DFT results

mBEEF run on rock-salt TiC [Fm-3m], Re substituting for Ti, 3.7% Re finished: electronic DOS in a window of about ±0.4 eV centered on the Fermi energy = 0.190 states/eV per atom
LDA run on CdZnAg₂Sc₄ [No. 12] finished: electronic DOS in a window of about ±0.4 eV centered on the Fermi energy = 1.010 states/eV per atom
rev-vdW-DF2 run on SnSi₄C₃Ge₂ [No. 156] finished: electronic DOS in a window of about ±0.4 eV centered on the Fermi energy = 0.147 states/eV per atom
EV93 run on CuAl2-type Sn₂Fe (remark: not the ground state) finished: electronic DOS in a window of about ±0.4 eV centered on the Fermi energy = 0.578 states/eV per atom, spin polarization around the Fermi energy = -25.35 %, largest local magnetic moment (spin contribution) = 2.048 μ_B [lab value: ordered moment = 1.6 μB (tetragonal, for Fe, neutron diffraction)]
LDA run on Y₈Sb₃Te₄ [No. 12], P at the Te position (P(Te)) (site 3 of 3), on 1 of 8 sublattice sites finished: electronic DOS in a window of about ±0.4 eV centered on the Fermi energy = 0.462 states/eV per atom
HSE06 run on ordered Zr₀.₃₇₅Ti₀.₆₂₅N [No. 22], B at the N position (B(N)) (site 2 of 5), on 1 of 16 sublattice sites finished: electronic DOS in a window of about ±0.4 eV centered on the Fermi energy = 0.322 states/eV per atom
PBEsol run on ordered Sc₇Hf₀.₅Ti₀.₅ [No. 38] finished: electronic DOS in a window of about ±0.4 eV centered on the Fermi energy = 1.597 states/eV per atom
HSE06 run on RhNbAs [No. 62] finished: electronic DOS in a window of about ±0.4 eV centered on the Fermi energy = 0.454 states/eV per atom
r2SCAN+D3(BJ)-ATM run on NiAs-type AlP, Mo at the Al position (Mo(Al)), on 1 of 24 sublattice sites finished: electronic DOS in a window of about ±0.4 eV centered on the Fermi energy = 0.137 states/eV per atom, spin polarization around the Fermi energy = 19.14 %, net spin magnetization integrated over the cell = 2.634 μ_B, largest local magnetic moment (spin contribution) = 1.717 μ_B
r2SCAN run on Fe6Co2PtNi [P4mm], Al substituting for Fe (next to 8 Fe), 3.33% Al finished: electronic DOS in a window of about ±0.4 eV centered on the Fermi energy = 0.552 states/eV per atom, spin polarization around the Fermi energy = -52.57 %, net spin magnetization integrated over the cell = 106.4 μ_B, largest local magnetic moment (spin contribution) = 3.146 μ_B
PBEsol+SOC run on NiNa₂KO₂ [No. 139] (remark: doubtful: the average over energy may be far from the value at the Fermi level itself, and can even change the other way) finished: electronic DOS in a window of about ±0.4 eV centered on the Fermi energy = 0.449 states/eV per atom
LDA run on NbNi2Sn [Fm-3m], In substituting for Sn, 1 in 8 finished: electronic DOS in a window of about ±0.4 eV centered on the Fermi energy = 0.682 states/eV per atom
r2SCAN+rVV10 run on Fe₂Y₃Ge₇ [No. 10], Sb at the Ge position (Sb(Ge)) (site 4 of 4), on 1 of 14 sublattice sites (remark: doubtful: the average over energy may be far from the value at the Fermi level itself, and can even change the other way) finished: electronic DOS in a window of about ±0.4 eV centered on the Fermi energy = 0.537 states/eV per atom
GFN1-xTB (tight binding) run on VW₃S₆Se₂ [No. 44] (remark: doubtful: it relaxed to a cell whose proportions differ from the given one's by over 8%) finished: electronic DOS in a window of about ±0.4 eV centered on the Fermi energy = 0.485 states/eV per atom
r2SCAN+rVV10 run on Sn4S6SeTe [P3m1] finished: electronic DOS in a window of about ±0.4 eV centered on the Fermi energy = 0.147 states/eV per atom
PBEsol run on InGeGaTe3 [P3m1], neutral Te vacancy (next to 3 Ga and 3 In), 24-atom cell finished: electronic DOS in a window of about ±0.4 eV centered on the Fermi energy = 0.390 states/eV per atom